Calculated properties

formula & case & method & remark & total ionisation cross section σ$_{ion}$ for 70 eV electrons [Å²] & total ionisation cross section σ$_{ion}$ for 100 eV electrons [Å²] & total ionisation cross section σ$_{ion}$ for 200 eV electrons [Å²] & total ionisation cross section σ$_{ion}$ for 500 eV electrons [Å²] & total ionisation cross section σ$_{ion}$ for 1000 eV electrons [Å²] \\
\hline
gaseous Sc(vinyl)3 & name: trivinylscandium & binary-encounter-Bethe (BEB) theory on Hartree-Fock orbitals with an ωB97M-V threshold & not checked against measurements & 18.6 & 18.0 & 14.1 & 8.18 & 4.94 \\
gaseous c-Si5H10 & name: cyclopentasilane & binary-encounter-Bethe (BEB) theory on G0W0 levels//ωB97X-D3(BJ) & not checked against measurements & 22.0 & 20.1 & 14.5 & 7.86 & 4.62 \\
gaseous WCl5(py) & name: pentachloro(pyridine)tungsten & binary-encounter-Bethe (BEB) theory on Hartree-Fock orbitals with an ωB97M-V threshold & not checked against measurements; its ionization threshold is unsure & 30.2 & 29.4 & 23.3 & 13.6 & 8.25 \\
gaseous AsH(vinyl) & name: hydrido(vinyl)arsenic & binary-encounter-Bethe (BEB) theory on G0W0 levels//ωB97X-D3(BJ) & not checked against measurements & 9.88 & 9.28 & 7.00 & 3.95 & 2.35 \\
gaseous GaCl(AsH3) & name: (arsine)chlorogallium & binary-encounter-Bethe (BEB) theory on G0W0 levels//ωB97X-D3(BJ) & not checked against measurements & 12.6 & 11.8 & 9.05 & 5.32 & 3.28 \\
gaseous MgCp(OtBu) & name: (tert-butoxo)(cyclopentadienyl)magnesium & binary-encounter-Bethe (BEB) theory on Hartree-Fock orbitals with an ωB97M-V threshold & not checked against measurements & 25.9 & 25.2 & 19.9 & 11.7 & 7.05 \\
gaseous SbH(iPr)2 & name: hydridodiisopropylantimony & binary-encounter-Bethe (BEB) theory on G0W0 levels//ωB97X-D3(BJ) & not checked against measurements & 23.6 & 22.4 & 17.2 & 9.81 & 5.87 \\
gaseous Ga(CF3)2 & name: bis(trifluoromethyl)gallium & binary-encounter-Bethe (BEB) theory on G0W0 levels//ωB97X-D3(BJ) & not checked against measurements & 12.2 & 13.0 & 12.1 & 8.14 & 5.27 \\